platinum dialuminide (PtAl2) (Fm-3m), interstitial N atom, p(NH3) = p(H2) = 1 bar, assuming no compound formation | RPBE on rescaled r2SCAN geometries (remark: not checked against measurements; the lowest interstitial has a host atom off its site, which may take a high barrier to reach; in the undisturbed crystal it would dissolve less, bind to vacancies much more strongly and perhaps move faster) | log10 of the nitrogen solubility (atoms per host atom) at 100 °C: -17.0 | log10 of the nitrogen solubility (atoms per host atom) at 400 °C: -8.4 | log10 of the nitrogen solubility (atoms per host atom) at 800 °C: -4.2
trimolybdenum silicide (Mo3Si) (Pm-3n), interstitial N atom, p(NH3) = p(H2) = 1 bar, assuming no compound formation | RPBE on rescaled r2SCAN geometries (remark: not checked against measurements) | log10 of the nitrogen solubility (atoms per host atom) at 100 °C: -40.2 | log10 of the nitrogen solubility (atoms per host atom) at 400 °C: -21.4 | log10 of the nitrogen solubility (atoms per host atom) at 800 °C: -12.5